Calculated properties

With RPBE//rev-vdW-DF2, we obtain for the reaction Mo(acac)* + O* → Mo* + CH3C(O)2CHC(CH3)O* on Mo(111) (acac: acetylacetonate) (remark: this method puts whole depositions too far uphill) a reaction energy E_rxn, non-interacting separate adsorbates of 0.49 eV.
Calculations on the reaction Rh(C2H4)2(acac)* → Rh(CH3C(O)CHC(CH2)O)(C2H4)2* + H* on Rh(111) precovered with 15.9 Si per nm² (1.57 nm² cell, acac: acetylacetonate) with rev-vdW-DF2 (remark: this method puts whole depositions too far uphill) yield a reaction energy E_rxn, non-interacting separate adsorbates of -0.93 eV.
With r²SCAN+rVV10//rev-vdW-DF2, we obtain for the reaction HCOOH* → HCOO* + H* on Ir(111) precovered with 1.9 (Cp) per nm² (1.61 nm² cell) (remark: not checked against measurements; the layer has a lower arrangement that the search missed) a reaction energy E_rxn, non-interacting separate adsorbates of -0.92 eV.
Calculations on the reaction Si-C + CH3OH → Si-OCH3 + H-C of one molecule with one Si-C bond in amorphous organosilicate dielectric (SiCOH) with a CH2 bridge fraction of 0.25 (model composition Si32C16O48H32) (single typical site: bond length 1.88 Å, Si under attack with 2 O and 2 C neighbors, departing C with 2 H and 2 Si neighbors and angles to the bond of 107°, 108° and 118°) with r²SCAN on r²SCAN+rVV10 geometries (remark: the same calculation in r2SCAN+rVV10 missed its lab check on reaction energies; the glass is a bond-switching model) yield an E(product) − E(empty glass) − E(free molecule) of -0.22 eV.
With HSE06-D3(BJ)//r²SCAN+rVV10, we obtain for the reaction O-H* + TaCl5 → O-TaCl4* + HCl (first ligand exchange) on hydroxyl-covered (0001) face of hexagonal La2O3 with an areal density of 10.0 OH nm⁻² (1.20 nm² slab cell) (remark: not checked against measurements) an overall reaction energy, from separated reactants to separated products of -2.60 eV, a reaction energy to the adsorbed product state, referenced to the separated reactants, before desorption of -2.96 eV and an energy of desorption of the gaseous product of 0.37 eV.
With r²SCAN+rVV10, we obtain for the reaction Si-O + H2 → Si-H + H-O of one molecule with one Si-O bond in ordinary-density a-SiO2 constructed with a bond-switching algorithm (for cleavage of one 1.64 Å bond selected for a low transition-state energy, where the attacked Si has 4 O neighbors and the departing O has 2 Si neighbors, with an Si–O–Si angle of 129°) (remark: this method missed its lab check on reaction energies; the glass is a bond-switching model) an E(product) − E(empty glass) − E(free molecule) of 1.16 eV.
Calculations on the reaction SiH2I2* → SiHI2* + H* on Si-terminated MnP-type RhSi(011) (axes b < a < c) precovered with 4.4 CH2CHCH2 per nm² (simulation cell of 1.58 nm² in the surface plane) with optB88-vdW//rev-vdW-DF2 (remark: not checked against measurements; the layer rearranges into a higher form than its reference, and a lower one may exist) yield a reaction energy E_rxn, non-interacting separate adsorbates of -0.50 eV.
Calculations on the reaction CH2CHCHCO* → CH2CCHCO* + H* on Al/Ru-terminated RuAl(110) with rev-vdW-DF2 (remark: not checked against measurements) yield a reaction energy E_rxn, non-interacting separate adsorbates of -0.02 eV.
With rev-vdW-DF2, we obtain for the dissociation of adsorbed Al(CH3)Cl2 into adsorbed AlCl2 and CH3 on the Al-terminated Ni2Al3(10-11) surface (remark: this method puts whole depositions too far uphill) a reaction energy E_rxn, non-interacting separate adsorbates of 0.33 eV.
Calculations on the reaction SiF* → F* + Si* on Si-terminated tetragonal WSi2(112) precovered with 4.8 Cl per nm² (simulation cell of 1.24 nm² in the surface plane) with r²SCAN+rVV10//rev-vdW-DF2 (remark: not checked against measurements; the surface itself rearranges; the layer rearranges into a higher form than its reference, and a lower one may exist) yield a reaction energy E_rxn, non-interacting separate adsorbates of 0.17 eV.
Calculations on the reaction Ga-O + HCl → Ga-Cl + H-O of one molecule with one Ga-O bond in amorphous InGaZnO4 (at one 1.91 Å bond picked for a low transition state and for a low product, with the attacked Ga bonded to 5 O, and the leaving O to 3 Ga at angles of 125° and 131° to the bond) with rev-vdW-DF2 on r²SCAN+rVV10 geometries (remark: the same calculation in r2SCAN+rVV10 missed its lab check on reaction energies; a learned potential made the glass; other bonds change too; the search is unsure in glasses with a metal; the molecule falls apart with no barrier; includes a lasting rearrangement of the glass) yield an E(product) − E(empty glass) − E(free molecule) of -1.19 eV.
Calculations on the dissociation of SiCl2* into SiCl* and Cl* on the Si-terminated HfSi(210) surface (lattice parameters b < c < a) with RPBE//rev-vdW-DF2 (remark: not checked against measurements) yield a reaction energy E_rxn, non-interacting separate adsorbates of -0.42 eV.
Calculations on OOH(a) → OH(a) + O(a) on the Pt(111) facet with r²SCAN+rVV10//rev-vdW-DF2 (remark: not checked against measurements) yield a reaction energy E_rxn, non-interacting separate adsorbates of -2.10 eV.
With RPBE//rev-vdW-DF2, we obtain for AlClI2* → AlClI* + I* on Al/Cu-terminated η2-CuAl(001) (axes b < c < a) (remark: this method puts whole depositions too far uphill) a reaction energy E_rxn, non-interacting separate adsorbates of 0.09 eV.
With HSE06-D3(BJ)//r²SCAN+rVV10, we obtain for the etch step (*Si)SiF3 + F(g) → *Si• + SiF4(g) (F• breaking the last Si-Si back bond) on Si(111):H with one H per top Si (lateral cell area of 1.15 nm²) (remark: not checked against measurements; its electronic state is in doubt) a reaction energy to the adsorbed products, referenced to the separated reactants, excluding desorption of -3.77 eV and a ΔE_des of the gaseous product of 0.27 eV.
With optB88-vdW//rev-vdW-DF2, we obtain for SiH2Cl2* → SiH2Cl* + Cl* over Si-terminated CoSi2(111) in the presence of 0.7 iPr-DAD per nm² (1.49 nm² cell, iPr-dad: 1,4-diisopropyl-1,4-diazabutadiene) (remark: not checked against measurements) a reaction energy E_rxn, non-interacting separate adsorbates of -0.78 eV.
With optB88-vdW//rev-vdW-DF2, we obtain for CH3C(C)(CH3)NH2* → CH3C(C)CH3* + NH2* on W(110) (remark: not checked against measurements) a reaction energy E_rxn, non-interacting separate adsorbates of -0.59 eV.
With optB88-vdW//rev-vdW-DF2, we obtain for the reaction AlClI2* → AlClI* + I* on Al-terminated D023-ZrAl3(110) (remark: this method puts whole depositions too far uphill) a reaction energy E_rxn, non-interacting separate adsorbates of -0.14 eV.
Calculations on the etch step (*Ge)(*GeH)2GeH + Br2(g) → (*GeH)2GeHBr + *GeBr (Br2 breaking the Ge-Ge back bond) on H/Ge(110) at a coverage of one H on every top-layer Ge atom (periodic slab with a lateral area of 1.36 nm²) with rev-vdW-DF2//r²SCAN+rVV10 (remark: not checked against measurements) yield a product energy minus the sum of the isolated reactant energies of -1.57 eV.
Calculations on the reaction In-O + HBr → In-Br + H-O of one molecule with one In-O bond in In2O3 in the amorphous state (lowest obtained in a survey of bonds of the same type) with rev-vdW-DF2 on r²SCAN+rVV10 geometries (remark: the same calculation in r2SCAN+rVV10 missed its lab check on reaction energies; a learned potential made the glass; the search is unsure in glasses with a metal; the attacked bond doesn't fully break) yield an E(product) − E(empty glass) − E(free molecule) of 0.12 eV.
With rev-vdW-DF2, we obtain for H abstraction from N2H4* to give NH2NH* and H* on Ru(10-15) bearing 1.8 PhEt per nm² (1.69 nm² cell, PhEt: ethylbenzene) (remark: not checked against measurements) a reaction energy E_rxn, non-interacting separate adsorbates of -0.80 eV.
With r²SCAN+rVV10//rev-vdW-DF2, we obtain for the reaction Ni(dmap)2* + H* → Ni(dmap)* + Hdmap* on Ni/Si-terminated NiSi(111) (Hdmap: 1-dimethylamino-2-propanol, dmap: 1-dimethylamino-2-propoxide) (remark: this method puts whole depositions too far uphill) a reaction energy E_rxn, non-interacting separate adsorbates of 0.35 eV.
With RPBE//rev-vdW-DF2, we obtain for CH2CHNH2* → CHCHNH2* + H* on the Al-terminated NiAl(100) surface (remark: not checked against measurements) a reaction energy E_rxn, non-interacting separate adsorbates of -0.13 eV.
With r²SCAN+rVV10, we obtain for the etch step *YF + HCl(g) → *YF-Cl + H (on 1 O), where Cl is shared with Y and Y (HCl splitting its H-Cl bond) on fluorine-modified bixbyite Y2O3(111) with bridging fluorine at an areal density of 3.1 atoms/nm² (at a site with one Y that starts bonded to O at 2.21, O at 2.27, O at 2.30, O at 2.32, O at 2.34 and F at 2.40 Å, 1.94 nm² cell) (remark: not checked against measurements) a product energy minus the sum of the isolated reactant energies of -1.99 eV.